crystal & symmetry & system & theory & remark & result \\
\hline
TiGe2O6 & #162 & cell parameters taken from ZrGe2O6 & TASK & - & calculated energy band gap 2.70 eV \\
ScGeIO6 & #149 & - & MACE-MPA-0 (machine-learned potential) & - & V/N 13.8 A^3/atom \\
RbCeS2 & #166 & +2.4% [1-100] uniaxial strain & MACE-MPA-0 (machine-learned potential) & without LO-TO splitting & highest phonon wavenumber at q = 0 (without LO–TO splitting) 226 1/cm \\
MgHgS2 & #8 & - & PET-MAD-S 1.6 (machine-learned potential) & - & bulk modulus 49 GPa \\
ZnIn3PTe3Se & P1 & - & GGA-PBEsol & - & V/N 29.8 A^3/atom \\
Cs2Pd2CoS4 & #69 & - & LDA+U & - & magnetization M 0.33 μB/atom \\
ScZrRuCo & #99 & - & HSE06 & - & calculated energy band gap 0.00 eV \\
Y2PdGa & #123 & - & MACE-MPA-0 (machine-learned potential) & - & modulus of rigidity (Hill average) 36.21 GPa; VRH Young's modulus 94.04 GPa; c11 118.6 GPa; c12 53.18 GPa; c13 60.07 GPa; c33 116.2 GPa \\